Simulation summary

aniline adsorbed on amorphous SiO2 with 4.1 OH per nm², molecular adsorption, coverage 0.69 nm⁻²; ωB97M-V//r2SCAN+rVV10 (remark: the same calculation in r2SCAN+rVV10 missed its lab check; one small patch, and a learned potential made the glass; the surface is metastable, as it has a lower form); Ead (negative values indicate attraction to the surface): -1.17 eV
O3 adsorbed on fluorinated monoclinic HfO2(-111), with 18.3 F per nm², coverage 0.76 per nm², intact; rev-vdW-DF2//r2SCAN+rVV10 (remark: not checked against measurements; the surface is metastable, as it has a lower form); Ead (negative values indicate attraction to the surface): -0.30 eV